Computed values

aqueous cleavage of the Si-Si bond of SiH2-SiH2 in the ring SiH2(SiH2)3 (a cluster model of amorphous silicon) by F⁻, 3 further explicit waters, etchant at 1 mol/L, associative path by r2SCAN-D4/SMD//B3LYP-D4 (remark: this method missed its lab check; the change with temperature is unreliable) -> lg(k/s⁻¹) per bond from Eyring theory at 80 °C and c(etchant) = 1 mol/L 4.2
wurtzite GaN with Mg on 6.25% of the cation sites and compensating vacancies on 2.08% of the N sites, stress-free, one quasi-random Ga45Mg3N47 cell, lowest unconstrained path found for polarization reversal in 48 formula units by LDA (remark: not checked against measurements) -> transition-state energy for polarization switching, relative to the initial polar state 101.4 meV per formula unit
ZnO, complex formed by a fluorine substitutional on oxygen and the zinc vacancy (F<sub>O</sub>–V<sub>Zn</sub>), charge -1, atom: F with 3 Zn at 2.04 to 2.05 Å, part of the defect by HSE06 ΔSCF on r2SCAN geometries (remark: such values missed their lab check, which had only other elements) -> F 1s BE shift referenced to the fluorine-on-oxygen defect with charge +1 -1.09 eV
gaseous Co(CO), name: carbonylcobalt by ωB97M-V//ωB97X-D3(BJ) (remark: spin-contaminated) -> cobalt 4s content of the orbital vacated by vertical electron removal 55 %, cobalt 3d content of the orbital vacated by vertical electron removal 44 %, RMS radius of the vertically ionized orbital 1.5 Å
Si(OEt)4 adsorbed on Si(100)-(2×1), with one F on each dimer atom, coverage 0.85 per nm², intact by RPBE-D3//r2SCAN+rVV10 (remark: not checked against measurements; at best metastable, as a reacted form is lower in r2SCAN+rVV10) -> adsorption energy, negative when adsorption is favourable -0.32 eV
substitutional defect Hf_Mo in an unsupported 2H-MoS<sub>2</sub> sheet one monolayer thick by HSE06 (remark: the spin is unsure; may be a broken-symmetry spin state; such sites, shapes and spins missed their lab check) -> total magnetic moment (spin only) in charge state +1 1 μ_B, total magnetic moment (spin only) in charge state 0 0.0 μ_B
2H-MoS2 (P63/mmc) with As on 2.08% of the S sites (7.7×10²⁰ cm⁻³), bulk layered crystal, periodic array of neutral dopants, at the undoped r2SCAN+rVV10 lattice, no spin-orbit coupling by HSE06 on r2SCAN+rVV10 geometries (remark: not checked against measurements) -> E<sub>VBM</sub> − E<sub>F</sub> 0.403 eV, energy difference between the conduction band edge and the Fermi level (E<sub>c</sub> − E<sub>F</sub>) 1.768 eV
α-quartz SiO2 in P3221, Ge on Si's site next to interstitial H, charge -1, C1 symmetry, atom: the defect's H, with 1 O as neighbours by r2SCAN (remark: the structure may be metastable in r2SCAN) -> largest wavenumber from the one-atom partial Hessian (rest of the lattice frozen) 3199 cm-1, middle principal Einstein frequency of the atom with the rest of the lattice held fixed 958 cm-1, ν̃_E (softest axis, all other atoms fixed) 764 cm-1
Σ5 (210)[001] symmetric tilt grain boundary in rock-salt HfN by r2SCAN -> largest interstitial void radius, measured to the nearest nucleus 2.23 Å
free-standing ZrO<sub>2</sub> slab (parent phase: polar orthorhombic Pca21, orientation: (001), cation layers: 6), polar axis c, at +3% biaxial strain, with 1 × (OH⁻ added on the positive face and H⁺ added on the negative face) per 28 Å² cell by LDA on r2SCAN+rVV10 geometries (remark: not checked against measurements; sensitive to the arrangement of H) -> E<sub>vac</sub>(P+ face) − E<sub>vac</sub>(P− face) 0.51 eV
bare C54-phase TiSi<sub>2</sub>(001), reaction MoO2Cl2 → MoO2Cl* + Cl* at a full inhibitor layer of ethanol (bound by EtOH → C2H5O* + H*; 5.1 per nm²), less one molecule per cell,, 1.57 nm² cell by r2SCAN+rVV10 (remark: not checked against measurements; an unconfirmed saddle; other bonds change too; the inhibitors move aside, over an unknown barrier; the slab has a lower form) -> ΔE<sub>TS</sub> (vs. separated reactants) -1.25 eV, activation barrier relative to the adsorbed state 0.68 eV
YAl<sub>3</sub>N<sub>4</sub> in Cm, tin substitutional on yttrium (Sn<sub>Y</sub>), an ordered alloy, in the growth that favours it most, with chemical potentials relative to the elements of 0 eV for Sn and -2.89 eV for Y by r2SCAN with HSE06 band edges (remark: the host itself is unstable; the chemical potentials are unsure; not checked against measurements) -> formation energy at the VBM for charge state +1 -2.65 eV, formation energy at the VBM for charge state -1 4.96 eV, formation energy with the Fermi level at midgap -0.79 eV
the reaction Ta(N(CH3)2)4N* → Ta(N(CH3)2)3N* + N(CH3)2* on N-terminated ε-TaN(10-11) by rev-vdW-DF2 (remark: this method missed its lab check; no saddle, as the path falls straight to the products) -> barrier along the proposed path, relative to the adsorbed reactant 0.03 eV
amorphous Ta<sub>2</sub>O<sub>5</sub> with 4.7×10¹⁴ OH/cm², reaction Hacac → acac* + H* (by O-H scission; Hacac = acetylacetone (enol)), 1.27 nm² cell by r2SCAN+rVV10 (remark: not checked against measurements; one patch of a glass that a learned potential made; the product is barely a minimum; the slab has a lower form) -> final-state energy with products adsorbed, relative to reactants at infinite separation -1.16 eV
one lithium atom on an unsupported, defect-free hexagonal bilayer of SiO<sub>2</sub> by RPBE on r2SCAN+rVV10 geometries (remark: not checked against measurements) -> barrier to cross the sheet from its landing position 0.60 eV
amorphous Al<sub>2</sub>O<sub>3</sub> with 7.2×10¹⁴ OH/cm², reaction O-H* + Mo(MeCp)(CO)2(NO) → O-Mo(CO)2(NO)* + MeCpH (Mo(MeCp)(CO)2(NO) = dicarbonyl(methylcyclopentadienyl)(nitrosyl)molybdenum) at a full inhibitor layer of acetic acid (bound by AcOH + OH* → C2H3O2* + H2O; 5.4 per nm²), less one molecule per cell,, 1.11 nm² cell, gas at 10 Pa by transition-state theory on ωB97M-V//r2SCAN+rVV10 (remark: not checked against measurements; a higher saddle may lie on the way; an unconfirmed saddle; one patch of a glass that a learned potential made; the reference layer relaxed to a lower form; the slab has a lower form; with estimated vibrations) -> common logarithm of the forward reaction rate coefficient (per second, from the adsorbed state) at 250 °C -18.9
β-SiC, rhodium substitutional on silicon (Rh<sub>Si</sub>), charge +1, no free-carrier scattering, 1e20 defects/cm³ by PBEsol (partly with r2SCAN force constants) + T-matrix and Boltzmann transport (remark: the same calculation in r2SCAN missed its lab check on dopants that give free carriers; the defect's scattering is probably a little low; from a small supercell, whose images affect the defect strongly) -> mode-averaged phonon-defect scattering rate at 2 THz with only the interatomic force constants (IFCs) perturbed 0.048 ns⁻¹, mode-averaged phonon-defect scattering rate at 3 THz with only the interatomic force constants (IFCs) perturbed 0.28 ns⁻¹, mode-averaged phonon-defect scattering rate at 4 THz with only the interatomic force constants (IFCs) perturbed 1.1 ns⁻¹, mode-averaged phonon-defect scattering rate at 6 THz with only the interatomic force constants (IFCs) perturbed 14 ns⁻¹, mode-averaged phonon-defect scattering rate at 8 THz with only the interatomic force constants (IFCs) perturbed 110 ns⁻¹, mode-averaged phonon-defect scattering rate at 12 THz with only the interatomic force constants (IFCs) perturbed 54 ns⁻¹
dissociation of adsorbed HBr into adsorbed Br and H on Si-terminated Mo<sub>3</sub>Si(110) by optB88-vdW//rev-vdW-DF2 (remark: not checked against measurements) -> reaction energy for separately adsorbed reactants and products -0.95 eV
wurtzite ZnO with Be on 8.33% of the cation sites, (0001) film at -3% biaxial strain, one quasi-random Zn44Be4O48 cell, single domain by r2SCAN (remark: the same calculation in r2SCAN+rVV10 missed its lab check) -> effective d<sub>33</sub> of a film clamped by its substrate, along the film normal 2.99 pm/V
oxygen vacancy (V_O) close to the interface between amorphous Al<sub>2</sub>O<sub>3</sub> and amorphous InGaZnO<sub>4</sub>, 0.2 Å into the amorphous InGaZnO4 from interface 1, total charge +1, reaction: H in the O vacancy → the vacancy + H on a nearby anion by HISS (remark: one path at one site in one model; not checked against measurements) -> activation energy of the forward reaction 2.02 eV
S substituting for Ni at the Σ3 (111)[1-10] symmetric tilt grain boundary in fluorite NiSi2, one solute atom per 0.88 nm² by PBEsol (remark: not checked against measurements) -> Rice-Wang embrittlement energy per solute atom, signed negative for embrittlers and positive for cohesion enhancers, solute at its lowest-energy site on either fracture surface -0.87 eV
β-Si3N4(0001) with 6.0 NH2 and 6.0 NH per nm², surface N atom (bonded to 2 H and Si, and to Zn of the adsorbate; level with the adsorbate-free surface's top heavy atom) beside intact adsorbed ZnEt2, coverage 0.67 per nm² by r2SCAN on r2SCAN+rVV10 geometries -> ground-state q<sub>Bader</sub>(N) -1.59 e, net Bader charge of the core-ionized nitrogen atom, core-hole charge included -1.43 e
fluorinated (-111) surface of monoclinic HfO<sub>2</sub> with 18.3 F atoms per nm², surface O atom (bonded to 3 Hf; 3.2 Å below the adsorbate-free surface's top heavy atom) beside intact adsorbed SiMe2(NMe2)2, coverage 0.76 per nm² by r2SCAN ΔSCF on r2SCAN+rVV10 geometries (remark: its lab check passed, but had no case like this; the surface is metastable, as it has a lower form; a bond of the surface opens) -> O 1s XPS binding energy referred to the vacuum level of the surface before adsorption and calibrated to a single measured peak 537.46 eV, O 1s binding energy shift relative to the substrate peak -0.37 eV, initial-state contribution to the O 1s core-level shift relative to the substrate peak -0.36 eV, O 1s XPS shift due to final-state effects, measured from the substrate's own peak -0.01 eV
CH<sub>2</sub>CHCH* + O* -> CHCHCH* + OH* on Ni (111) by r2SCAN+rVV10//rev-vdW-DF2 (remark: not checked against measurements) -> reaction energy for separately adsorbed reactants and products -0.03 eV